Computed values

formula  space group  system  functional  remark  result
tetragonal Zn2Cu4Y  I4/mmm, no. 139  (101) slab, 7.8 Å thin film  PET-MAD-S 1.6 (machine-learned potential)  -  E_surf 1.6 J m-2
trigonal Sn2TeS6  P-31m, no. 162  freestanding sheet, thickness 1 layer  rev-vdW-DF2  -  computed minimum direct band gap 1.742 eV
hexagonal In3RhIr2Mg3  P-62m, no. 189  neutral antisite In on the Ir sublattice, supercell size: 27 atoms, reference: pure elements  DFT-r2SCAN  doubtful  defect formation enthalpy ΔHf 0.7 eV
orthorhombic AuHS  Aem2, no. 39  freestanding sheet, number of layers: 2  optB88-vdW  -  electron affinity (EA) 2.7 eV